DFT results

Calculations on a (10-10)-oriented mercury polonide surface [P3_121, No. 152] (5.3 Å thick film) with DFT-HSE06 yield a VBM depth below vacuum of 4.78 eV.